Q: What does DFT (LDA) give for the (010) facet of As3 Cu1 Sn2 [No. 9] (thickness t = 12.4 Å) (remark: doubtful: it includes the strain energy of another functional's geometry)?
A: The surface energy γ is 0.7 J m⁻².

Q: What does hybrid DFT (HSE06) give for Na substituting for Al (4-fold site) in Ca2Al2O5 [Ima2] (1 in 8) (remark: doubtful)?
A: The net magnetic moment of the simulation cell (spin only) is 2 Bohr magnetons.

Task: estimate the DFT (PBEsol) result for the (100) facet of Mo5 Nb1 Ti1 [No. 42] (thickness t = 7.9 Å).
Answer: mean density of states in a window of roughly ±0.2 eV centred on E_F 1.125 states/eV per atom

Task: estimate the DFT (r2SCAN) result for a bromine-for-tellurium substitution (next to 3 Hf) in a sheet of Hf3 Se6 Sn1 Te2 (substitution level 1/6).
Answer: substitution energy -1.4 eV

Q: What does r²SCAN+D3(BJ) give for a neutral vacancy on the arsenic sublattice in As1 Hf1 Rh1 [No. 62] (cell size N_atoms = 24)?
A: The mean density of states in a window of roughly ±0.4 eV centred on E_F is 0.365 states/eV per atom.

Q: What does DFT (r2SCAN) give for ScZr2Al3 [Imma]?
A: The formation energy is -0.5 eV atom⁻¹.

Q: What does PET-OMat-S+D3(BJ) (machine-learned potential) give for an aluminum-for-platinum substitution (next to 6 S) in a sheet of Pt3 S5 Se1 (substitution level 1/9)?
A: The substitution energy is -1.6 eV.

Task: estimate the rMS-RPBEl result for a neutral vacancy on the titanium sublattice in a sheet of Hf2 Se6 Ti1 (cell size N_atoms = 36).
Answer: E_vac − E_F 6.0 eV